DFT results

At the r2SCAN level, tetragonal PdZn2Zr2 (P4/mbm) shows a permittivity at 633 nm (ε1) of -2.8 and a permittivity at 633 nm (ε2) of 22.
At the r2SCAN level, triclinic Ba10Bi9LaO30 (P-1) shows a nearest neighbours (Bi–O) of 2.10 Å, a nearest neighbours (La–O) of 2.35 Å and a nearest neighbours (Ba–O) of 2.69 Å.
At the r2SCAN+rVV10 level, monoclinic C9H3FMn2O6 (C2/c) shows an electron density of states mass of 5.8 m_e, an effective density of conduction states at 300 K of 3.5e+20 per cm³, a distance to the next conduction band of its spin of 0.00 eV, a hole mass of 6.5 m_e, a hole density of states mass of 7.6 m_e and an effective density of valence states at 300 K of 5.3e+20 per cm³.
According to r2SCAN, tetragonal AlGa2 (P4/mmm) has a mean Bader charge (Ga) of -0.42 e and a mean Bader charge (Al) of 0.85 e.
According to r2SCAN, monoclinic O2Ru (P21/c) has a field gradient Vzz (Ru) of 10.5 ×10²¹ V/m², a field gradient's asymmetry (Ru) of 0.86, a quadrupole coupling size (Ru) of 116 MHz and a highest NQR line (Ru) of 31.5 MHz.
At the HSE06 level, tetragonal AlMoO6V (P42nm) shows a calculated least direct gap of 1.81 eV.
At the r2SCAN level, tetragonal BIrRh2Sc (P4/mmm) shows a permittivity at 633 nm (ε1) of 17 and a permittivity at 633 nm (ε2) of 26.
At the r2SCAN level, hexagonal GaNiV (P63/mmc) shows an elastic constant (C11) of 303 GPa, an elastic constant (C12) of 122 GPa, an elastic constant (C13) of 86.8 GPa, an elastic constant (C33) of 234 GPa and an elastic constant (C44) of 57.2 GPa.
At the r2SCAN level, tetragonal Al3Fe4Ta (P4/mmm) shows a mean Bader charge (Ta) of 0.92 e, a mean Bader charge (Fe) of -1.34 e and a mean Bader charge (Al) of 1.48 e.
According to r2SCAN+U, orthorhombic BNi2O6V (Pnma) has a mean electron mass of 14.00 m_e.
According to r2SCAN+rVV10, tetragonal As2CePu (P4/mmm) has a reflectance (450 nm) of 34 %, a reflectance (550 nm) of 36 %, a reflectance (633 nm) of 37 % and a reflectance (650 nm) of 37 %.
At the r2SCAN+rVV10 level, triclinic C10H12N4O2SZn (P-1) shows a mean electron mass of 6.40 m_e.